First-principles data

Formula; Space group; Case; Method; Result
AgCu2Ga; P4/mmm, #123; in the RhCu2Ga lattice; LDA; "density of electronic states g(E) within roughly 0.2 eV on either side of the Fermi level 0.264 states/eV per atom; average Fermi velocity 11.28 10⁵ m/s"
Zr3TiO; Pm-3m, #221; -; HSEsol+SOC; atomic volume 17.4 Å3/atom
SrCaMg4In2Sn2; Amm2, #38; -; HSE12; computed band gap 0.00 eV
Ti4RuPtSi4; C2/m, #12; -; TM; density of electronic states g(E) within roughly 0.4 eV on either side of the Fermi level 0.712 states/eV per atom